First-principles data

When an iron atom occupying a gallium lattice site in AlGaSb2 [I-42d] is calculated with r2SCAN+rVV10 with HSE06 band edges, the unpaired-spin count for q = 0 is 5, the unpaired-spin count for q = -1 is 4 and the unpaired-spin count for q = -2 is 3.
We ran r2SCAN+rVV10 on a (110) slab of AgNTe2 [Cmmm] (terminated by a half layer of Te, with Ag, pattern: 1 of 2 that end so beneath) and found that its electron work function is 4.42 eV.